First-principles data

crystal & space group & system & method & remark & result \\
\hline
TaMo6 & Fmmm & - & mBEEF & doubtful: it includes the strain energy of another functional's geometry & energy relative to the I4/mmm structure 29.91 meV/atom \\
Ti₂Co₃Ge & P6₃/mmc, no. 194 & in the Hf₂Co₃Ge lattice & HSE & - & calculated band gap 0.00 eV \\